First-principles data

Within r2SCAN, magnesium at the coincidence-lattice interface between Mo(110) and the Si-terminated (111) face of cubic 3C-SiC (substituting on the most open Mo site, one solute atom per 0.84 nm², matched at 6:5 surface cells, rotated by 19.5°, SiC strained by 2.3% and 0.2%) (remark: not checked against measurements; an idealized interface, with no sites tried inside the SiC) is found to have a segregation energy from a substitutional site in bulk Mo (negative if bound) of -0.63 eV.
Within r2SCAN, Ga at the Σ13 (510)[001] symmetric tilt grain boundary in bcc Mo (substituting on the most compressed Mo site, one solute atom per 0.76 nm²) (remark: this method missed its lab check) is found to have a segregation energy from a substitutional site in bulk Mo (negative if bound) of -0.35 eV.
Within r2SCAN, Br at the coincidence interface of Mo(001) with TiN(001) (substituting on the most open Mo site, one solute atom per 0.79 nm², matched at 8:9 surface cells, rotated by 45°, TiN strained by -0.7% and -0.7%) (remark: not checked against measurements; an idealized interface, with no sites tried inside the TiN) is found to have a segregation energy from a substitutional site in bulk Mo (negative if bound) of -2.07 eV.
P solute atom at a CSL interface of Mo(110) and Ti(0001) (one solute atom per 1.05 nm², matched at 15:14 surface cells, rotated by 0.4°, Ti strained by 1.4% and -0.6%) was studied in RPBE (remark: not checked against measurements; an idealized interface, with no sites tried inside the Ti; the partner has distorted), where its segregation energy from a substitutional site in bulk Mo (negative if bound) (most stable site) equals -2.43 eV.
Cl-doped Mo(110)/bilayer graphene coincidence interface (substituting on the most compressed Mo site, one solute atom per 1.12 nm², matched at 16:22 surface cells, rotated by 6.2°, graphene strained by -0.1% and -2.6%) was studied in r²SCAN+rVV10 (remark: not checked against measurements; an idealized interface, with no sites tried inside the graphene; a lower, rearranged form isn't counted), where its segregation energy from a substitutional site in bulk Mo (negative if bound) equals -2.20 eV.
Within PBEsol, S at the coincidence interface of Mo(110) with N-terminated WC-type TaN(0001) (one solute atom per 1.05 nm², matched at 15:14 surface cells, rotated by 0.4°, TaN strained by 1.4% and -0.7%) (remark: not checked against measurements; an idealized interface, with no sites tried inside the TaN) is found to have a segregation energy from a substitutional site in bulk Mo (negative if bound) (most stable site) of -0.43 eV.
Pd at the Mo(110)/α-quartz SiO2(0001) coincidence interface with O-terminated SiO2 (substituting for Mo 0.6 Å from the interface plane, one solute atom per 1.19 nm², matched at 17:6 surface cells, rotated by 4.7°, SiO2 strained by -0.9% and -4.3%) was studied in r2SCAN (remark: not checked against measurements; an idealized interface, with no sites tried inside the SiO2; the partner has distorted), where its segregation energy from a substitutional site in bulk Mo (negative if bound) equals -0.94 eV.